Calculated properties

KNaV2O6 (space group C2) was studied in r²SCAN+U, where its energy relative to the most stable decomposition products equals 32 meV/atom.
Rb2Ni3S4 (space group Fmmm) was studied in HSE, where its theoretical band gap Eg equals 2.25 eV.
Within r²SCAN+rVV10, BaBr6Cs2Ra (space group No. 225) is found to have a net spin moment of 0.00 Bohr magnetons per atom.
Within r²SCAN+U, Cs2F6KNi (space group No. 225) is found to have a net spin moment of 0.30 Bohr magnetons per atom.
Within r²SCAN+rVV10, Rh2AsSe3 (space group P21) is found to have a bulk modulus K of 136 GPa.
In experiments on FeHO2 (α (goethite), Pnma), the ordered moment is 4 μB (for Fe). In experiments on FeHO2 (goethite, Pnma), the saturation magnetisation is 0.0025 T (weak parasitic ferromagnetism, approximate). Within r²SCAN+rVV10, ε-FeHO2 is found to have a maximum on-site magnetic moment of 3.76 μ_B, a μ_0M_s of 0.00 T and a min(E_non-FM) − EFM of -293 meV per magnetic atom.
Within r²SCAN+rVV10, F8Sr2U (space group No. 139) is found to have a maximum on-site magnetic moment of 1.71 μ_B, a μ_0M_s of 0.12 T and a min(E_non-FM) − EFM of 0.0 meV per magnetic atom.
Within r²SCAN+D4, C2Cl3NS2 (space group No. 2) is found to have a ΔEf of 0.01 eV per atom.
Al5Ga4Lu3 (space group No. 123) was studied in r²SCAN, where its atomic volume equals 17.9 Å3/atom.
Th3Ru2PtAl3 (space group P-62m) was studied in r²SCAN, where its ρ_calc equals 10.58 g/cm3, its E_coh equals 6.05 eV per atom and its density of states at the Fermi level equals 0.549 per eV per atom.
Within r²SCAN, Be3O4Sr (space group No. 190) is found to have a bulk modulus K of 148 GPa.
Ba3Fe2Mn2O8 (space group No. 1) was studied in r²SCAN, where its ρ_calc equals 4.89 g/cm3 and its E_coh equals 5.23 eV per atom.